Simulation summary

Q: What does LDA give for ordered Hf0.4Zr0.2Ti0.4N(010) surface (Imm2, #44) (film thickness 4.4 Å) (remark: doubtful: it includes the strain energy of another functional's geometry)?
A: The surface energy is 1.92 J/m².

Q: What does PBEsol give for Mg substituting for Au (next to 4 Bi and 8 Pd) in Pd6Au3In2Bi (Fmmm) (1 in 6)?
A: The density of states within about 0.4 eV of the Fermi level is 0.408 states/eV per atom.

Q: What does HSE06 give for ZnSnPAs (P3m1, #156)?
A: The calculated widest gap near the Fermi level is 0.678 eV and the calculated gap between filled and empty levels is 0.678 eV.

Task: estimate the PBEsol+D3 result for a 2D form of bismuth tellurium iodide (BiTeI) (P63mc, #186) (2 layers thick) (remark: doubtful).
Answer: ionization energy 5.01 eV